First-principles data

Compound	Symmetry	Functional	Result
tetragonal CoK2O4Pb	I-4	r2SCAN+U	avg. spin mag. moment per Co (own + induced) 3 μ_B
rhombohedral B2BiLuO6	R-3	r2SCAN meta-GGA	mean Bader effective charge QB of Lu 2.29 e; mean Bader effective charge QB of Bi 2.08 e; mean Bader effective charge QB of B 2.41 e; mean Bader effective charge QB of O -1.53 e
cubic B6Er2Ni21	Fm-3m	r2SCAN meta-GGA	cell volume per atom 10.1 A^3/atom
orthorhombic Au5Cu6Ga	Cmmm	r2SCAN meta-GGA	bare plasma frequency ωpl 7.48 eV; RMS Fermi velocity 10.3 ×10⁵ m/s; resistivity–mean free path product (ρλ) 9.29 ×10⁻¹⁶ Ω m²; minimum plasma energy ħω_p 7.17 eV; max. plasma freq. 7.75 eV; electrical resistivity times electron mean free path (ρ·λ) for transport along the best axis 8.63 ×10⁻¹⁶ Ω m²
orthorhombic RhSSb	Pca21	r2SCAN meta-GGA	dE_g/dP -0.7 meV/GPa; theoretical bandgap volume deformation potential αV 0.09 eV; theoretical volume deformation potential of the minimum direct band gap -0.19 eV; incompressibility K 132 GPa
tetragonal As2CdRb2Yb	P-4m2	r2SCAN+rVV10 shifted to the HSE06 gap	RI (long-wavelength limit) 2.80; electronic contribution to the dielectric constant 7.85; refractive index at a wavelength of 589 nm 2.48; static electronic birefringence 0.201; birefringence value (Δn) at λ = 589 nm 0.065; direct optical absorption onset E_onset at 1 μm⁻¹ 1.03 eV
rhombohedral AcRbSe2	R-3m	r2SCAN+rVV10	VB1–VB2 splitting 0.00 eV
SrMn3(AsO4)3	Imma	r2SCAN+U	cell volume per atom 13.4 A^3/atom